Calculated properties

crystal & space group & theory & remark & highest Γ-point phonon frequency [cm^-1] \\
\hline
rhombohedral GdBaO$_{3}$ & #167 & r2SCAN & without LO-TO splitting & 574 \\
TiP2S6 & R3 & rVV10 & without LO-TO splitting & 546 \\
orthorhombic AlGa$_{2}$Ru$_{3}$ & #65 & PET-OMAD-S (machine-learned potential) & without LO-TO splitting & 327 \\
orthorhombic CdCa$_{2}$AsSb & #36 & PET-MAD-S 1.6 (machine-learned potential) & without LO-TO splitting & 225 \\
trigonal CuMgNaF$_{6}$ & #149 & PBEsol & without LO-TO splitting & 475 \\
tetragonal Ru$_{2}$Mg$_{2}$P & #127 & PBEsol & without LO-TO splitting & 428 \\
trigonal Sn$_{2}$Ir$_{2}$Zn & #164 & PET-MAD-S 1.6 (machine-learned potential) & without LO-TO splitting & 195 \\
tetragonal Au$_{6}$NiPd & #139 & EAM (force field) & without LO-TO splitting & 168 \\
TiV2Ru & F-43m & PBEsol & without LO-TO splitting & 289 \\
orthorhombic BiGaO$_{4}$ & #65 & MACE-MPA-0 (machine-learned potential) & without LO-TO splitting & 601 \\
PdAuSnBi & P3m1 & PBEsol & without LO-TO splitting & 178 \\
monoclinic Mn$_{2}$MgCl$_{6}$ & #12 & rVV10 & not the ground state; without LO-TO splitting & 307 \\